First-principles data

Calculations on tetragonal BaMnCoP₂ [I-4m2] with r²SCAN yield a cell volume per atom of 17.9 Å^3/atom.